First-principles data

[r²SCAN] (0 1 0)-oriented cadmium telluride surface in Pbca, 13.8 Å thick: ionization potential (IP) = 5.63 eV [measured: CdTe (F-43m): ionisation energy = 5.7 eV]
[r2SCAN+D3(BJ)-ATM] thallium tantalum selenide TlTaSe3 in Pnma, (0 0 1) surface plane, 7.4 Å thick: ionization potential (IP) = 5.29 eV
[HSE03] (1 0 0)-oriented Cs2IrFCl5 surface in I4mm, 3.6 Å thick (remark: doubtful: this k-mesh is coarse for a metal): ionization potential (IP) = 6.60 eV
[r²SCAN] titanium selenide Ti2Se3 in R-3c, (10-11) surface plane, 10.3 Å thick: ionization potential (IP) = 5.08 eV